DFT results

- CeScSi [I4/mmm]: DFT (r2SCAN) Ce 5d PDOS per atom integrated over occupied states 2.2, occupied Ce 5d band center relative to the Fermi level -1.63 eV, Ce 4f PDOS per atom integrated over occupied states 1.1, occupied Ce 4f band center relative to the Fermi level -0.29 eV, Sc 3d PDOS per atom integrated over occupied states 1.8, occupied Sc 3d band center relative to the Fermi level -1.41 eV
- Y$_{3}$PdCu$_{2}$ [P4/mmm]: DFT (r2SCAN) shear modulus G 35.7 GPa, Young's modulus 93.5 GPa, Poisson ratio (ν) 0.31, mass density 6.60 g/cc, bulk modulus 81.4 GPa, universal anisotropy 0.02
- LiMgF$_{3}$ [R3c]: r2SCAN+SOC SOC-induced valence-band spin splitting 0.00 meV, conduction-band spin splitting Δ$_{c}$ 0.00 meV
- Sc2HfNi4Si4 [Immm]: DFT (r2SCAN) shear modulus G 109 GPa, Young's modulus 266 GPa, Poisson ratio (ν) 0.23, mass density 6.67 g/cc, bulk modulus 163 GPa, universal anisotropy 0.04
- C$_{12}$H$_{12}$Eu$_{2}$O$_{16}$ [P$\bar{1}$]: r2SCAN+rVV10 valence band DOS mass 9.7 m0, effective density of states in the valence band at 300 K 7.6e+20 cm⁻³, separation of the two highest valence bands in the VBM spin channel 0.00 eV, magnitude of the VBM offset between spin channels 0.09 eV
- BiPd$_{2}$Se$_{3}$ [P$\bar{3}$m1]: DFT (r2SCAN) Se 4p PDOS per atom integrated over occupied states 4.4, occupied Se 4p band center relative to the Fermi level -3.52 eV
- K2CeBr4F2 [C2/m]: r2SCAN+rVV10 EFG V$_{zz}$ (Br) 8.62 ×10²¹ V/m², Br-site field-gradient asymmetry parameter 0.97, Br quadrupolar coupling magnitude 64.4 MHz, Br NQR frequency ν$_{NQR}$ (highest line) 36.9 MHz, EFG V$_{zz}$ (F) 2.67 ×10²¹ V/m², F-site field-gradient asymmetry parameter 0.25
- Mn$_{6}$Ga$_{2}$CN [Fm$\bar{3}$m]: DFT (r2SCAN) average volume of manganese atoms by Bader partitioning 11.4 Å^3, average volume of gallium atoms by Bader partitioning 17.9 Å^3, average volume of carbon atoms by Bader partitioning 10.0 Å^3, average volume of nitrogen atoms by Bader partitioning 9.8 Å^3